| Crystal | Space group | Method | Enthalpy of formation [eV per atom] |
|---|---|---|---|
| orthorhombic MgCd$_{3}$Se$_{2}$S$_{2}$ | Cmm2, orthorhombic | r2SCAN+D3(BJ)-ATM | -0.99 |